Computed values

ordered BCl0.5Br2.5 (Pm), under an applied pressure of 4 GPa
functional: HSE06+D3
longest distance from B to its first shell of neighbours: 1.885 Å
change in volume: -29.20 %

Al4B2N2As3P (P1), at 15 GPa
functional: HSE06
longest distance from B to its first shell of neighbours: 1.524 Å
change in volume: -9.187 %

TaNi2B4 (Immm), under an applied pressure of 3 GPa
functional: r2SCAN
longest distance from B to its first shell of neighbours: 1.835 Å
change in volume: -1.040 %

Ta3B4 (Immm)
functional: r2SCAN
longest distance from B to its first shell of neighbours: 1.843 Å

B4N2PSb (Cm), -1% biaxial strain in the (100) plane
functional: r2SCAN+rVV10
longest distance from B to its first shell of neighbours: 1.539 Å
strain normal to the (100) plane: 0.962 %

Fe3B (Pnma), +1.5% uniaxial deformation along [001]
functional: PBEsol
longest distance from B to its first shell of neighbours: 2.513 Å
mean transverse strain: -0.462 %

Fe2CoNiB4 (Amm2), -0.5% biaxial strain in the (010) plane
functional: PBEsol
longest distance from B to its first shell of neighbours: 2.143 Å
strain normal to the (010) plane: 0.575 %

CoPdB2 (P2_1/c), -2% uniaxial deformation along [010]
functional: PBEsol
longest distance from B to its first shell of neighbours: 1.830 Å
mean transverse strain: 0.904 %

V3B4 (Immm), -1.5% uniaxial deformation along [001]
functional: r2SCAN
longest distance from B to its first shell of neighbours: 1.751 Å
mean transverse strain: 0.269 %

BN (Fmm2)
functional: r2SCAN+rVV10
longest distance from B to its first shell of neighbours: 1.445 Å